crystal  space group  case  method  remark  result
platinum dialuminide  Fm-3m, no. 225  dissolved La, rich limits set by the pure elements or spontaneous vacancies, ignoring other compounds  RPBE on r2SCAN geometries  the same calculation in r2SCAN missed its lab check; may not be converged with the cell's size; this route is in doubt  equilibrium E<sub>a</sub> for Al-vacancy-assisted diffusion from the ground-state site, Pt-rich 0.84 eV; equilibrium activation energy for diffusion by the Al vacancy mechanism, relative to its most stable site (Al-rich limit) 2.62 eV
gold dialuminide  Fm-3m, no. 225  dissolved Ge, rich limits set by the pure elements or spontaneous vacancies, ignoring other compounds  RPBE on r2SCAN geometries  the same calculation in r2SCAN missed its lab check  equilibrium E<sub>a</sub> for Al-vacancy-assisted diffusion from the ground-state site, Au-rich 1.47 eV; equilibrium activation energy for diffusion by the Al vacancy mechanism, relative to its most stable site (Al-rich limit) 2.76 eV